Computed values

Formula & Space group & Case & Method & Remark & Result \\
\hline
Pb$_{2}$Hf$_{2}$C & R$\bar{3}$m, No. 166 & - & PET-MAD-S 1.6 (machine-learned potential) & - & elastic constant C11 161.3 GPa; elastic constant C12 61.32 GPa; elastic constant C13 32.24 GPa; elastic constant C33 27.96 GPa; elastic constant C44 -9.96 GPa \\
NpB$_{2}$Si & R$\bar{3}$m, No. 166 & - & PET-OMat-S (machine-learned potential) & - & elastic constant C11 209.9 GPa; elastic constant C12 103.5 GPa; elastic constant C13 39.25 GPa; elastic constant C33 141.2 GPa; elastic constant C44 -1.76 GPa \\
GaAsO$_{3}$ & R3m, No. 160 & - & HSE06 & doubtful: the cell is unstable against strain in DFT & elastic constant C11 232.0 GPa; elastic constant C12 132.1 GPa; elastic constant C13 30.75 GPa; elastic constant C33 129.9 GPa; elastic constant C44 5.41 GPa \\
Al$_{2}$In$_{2}$N$_{3}$Sb & R3m, No. 160 & - & PET-OMat-S (machine-learned potential) & - & elastic constant C11 181.9 GPa; elastic constant C12 83.62 GPa; elastic constant C13 16.61 GPa; elastic constant C33 102.2 GPa; elastic constant C44 -27.71 GPa \\
LaCu$_{3}$As$_{2}$ & P$\bar{3}$m1, No. 164 & - & PBEsol & doubtful: the cell is unstable against strain in DFT & elastic constant C11 199.6 GPa; elastic constant C12 76.36 GPa; elastic constant C13 63.72 GPa; elastic constant C33 170.8 GPa; elastic constant C44 7.12 GPa \\
K$_{2}$I$_{3}$BrF$_{2}$ & I4mm, No. 107 & - & PET-MAD-S 1.6 (machine-learned potential) & - & elastic constant C11 19.22 GPa; elastic constant C12 17.34 GPa; elastic constant C13 6.29 GPa; elastic constant C33 86.11 GPa; elastic constant C44 -4.12 GPa \\
AgAuTi & I4mm, No. 107 & - & r2SCAN & doubtful: the cell is unstable against strain in DFT & elastic constant C11 152.4 GPa; elastic constant C12 160.5 GPa; elastic constant C13 105.4 GPa; elastic constant C33 223.2 GPa; elastic constant C44 72.12 GPa \\
Al$_{2}$CuAg$_{2}$ & I4/mmm, No. 139 & - & SevenNet-0 (machine-learned potential) & - & elastic constant C11 90.33 GPa; elastic constant C12 110.0 GPa; elastic constant C13 99.56 GPa; elastic constant C33 189.7 GPa; elastic constant C44 26.50 GPa \\
CuCoAgW & F$\bar{4}$3m, No. 216 & - & MACE-MPA-0 (machine-learned potential) & doubtful: the cell is unstable against strain in DFT & elastic constant C11 179.1 GPa; elastic constant C12 215.0 GPa; elastic constant C44 52.71 GPa \\
In$_{2}$Zn$_{2}$MgSr & P$\bar{3}$m1, No. 164 & - & PET-OMat-S (machine-learned potential) & - & elastic constant C11 63.51 GPa; elastic constant C12 38.53 GPa; elastic constant C13 17.71 GPa; elastic constant C33 45.89 GPa; elastic constant C44 -13.20 GPa \\
Ni$_{4}$PtCo$_{2}$Mn & P4/mmm, No. 123 & - & PBEsol & - & elastic constant C11 286.0 GPa; elastic constant C12 187.8 GPa; elastic constant C13 160.9 GPa; elastic constant C33 310.6 GPa; elastic constant C44 143.3 GPa; Poisson's ratio (Hill average) 0.290 \\
Pd$_{2}$Ag$_{2}$SbAs & P4mm, No. 99 & - & SevenNet-l3i5 (machine-learned potential) & - & elastic constant C11 118.1 GPa; elastic constant C12 120.7 GPa; elastic constant C13 83.53 GPa; elastic constant C33 133.3 GPa; elastic constant C44 10.64 GPa \\
FeGe$_{2}$ & P4/mmm, No. 123 & moments aligned ferromagnetically & r2SCAN & doubtful & elastic constant C11 89.83 GPa; elastic constant C12 145.8 GPa; elastic constant C13 26.19 GPa; elastic constant C33 188.8 GPa; elastic constant C44 57.78 GPa \\
Ag$_{6}$Ni & R$\bar{3}$m, No. 166 & - & EAM (force field) & - & elastic constant C11 143.5 GPa; elastic constant C12 82.94 GPa; elastic constant C13 61.77 GPa; elastic constant C33 163.1 GPa; elastic constant C44 9.71 GPa \\
Zn$_{5}$In$_{2}$ & R$\bar{3}$m, No. 166 & - & PET-OMAD-S (machine-learned potential) & - & elastic constant C11 88.38 GPa; elastic constant C12 50.52 GPa; elastic constant C13 42.54 GPa; elastic constant C33 52.87 GPa; elastic constant C44 2.72 GPa \\
CClAs & I4mm, No. 107 & under an applied pressure of 1.5 GPa & r²SCAN+D3(BJ) & - & elastic constant C11 11.78 GPa; elastic constant C12 17.23 GPa; elastic constant C13 5.73 GPa; elastic constant C33 41.72 GPa; elastic constant C44 -3.44 GPa \\
Mg$_{2}$SrSb$_{2}$O$_{8}$ & P$\bar{3}$, No. 147 & at the lattice parameters of SrMg$_{2}$P$_{2}$O$_{8}$ & MACE-MPA-0 (machine-learned potential) & - & elastic constant C11 -25.07 GPa; elastic constant C12 339.2 GPa; elastic constant C13 155.9 GPa; elastic constant C33 190.6 GPa; elastic constant C44 -170.2 GPa \\
LaY2O4I & P4/mmm & on the lattice of LaBi2O4I & r2SCAN & - & elastic constant C11 167.4 GPa; elastic constant C12 55.45 GPa; elastic constant C13 14.59 GPa; elastic constant C33 66.02 GPa; elastic constant C44 -5.07 GPa \\
Al$_{4}$Ir$_{3}$Pt & Im$\bar{3}$m, No. 229 & - & r2SCAN & doubtful: the cell is unstable against strain in DFT & elastic constant C11 159.7 GPa; elastic constant C12 278.0 GPa; elastic constant C44 125.4 GPa \\
GaNiPtLi & F$\bar{4}$3m, No. 216 & - & PET-OMat-S (machine-learned potential) & - & elastic constant C11 126.0 GPa; elastic constant C12 142.0 GPa; elastic constant C44 81.94 GPa \\
NaBSe$_{2}$ & I$\bar{4}$2d, No. 122 & - & PET-OMat-S (machine-learned potential) & - & elastic constant C11 108.2 GPa; elastic constant C12 28.31 GPa; elastic constant C13 34.44 GPa; elastic constant C33 54.16 GPa; elastic constant C44 35.50 GPa \\
PtCoBa$_{2}$N & P4/mmm, No. 123 & at the lattice parameters of Ca$_{2}$CoPtN & PET-OMat-S (machine-learned potential) & - & elastic constant C11 341.3 GPa; elastic constant C12 95.19 GPa; elastic constant C13 133.4 GPa; elastic constant C33 376.5 GPa; elastic constant C44 39.03 GPa \\
RuSi$_{2}$ & Fm$\bar{3}$m, No. 225 & - & SevenNet-0 (machine-learned potential) & - & elastic constant C11 113.0 GPa; elastic constant C12 158.7 GPa; elastic constant C44 -28.74 GPa \\
V7Mo & P4/mmm & - & SevenNet-0 (machine-learned potential) & - & elastic constant C11 296.1 GPa; elastic constant C12 158.6 GPa; elastic constant C13 156.8 GPa; elastic constant C33 273.0 GPa; elastic constant C44 -9.07 GPa \\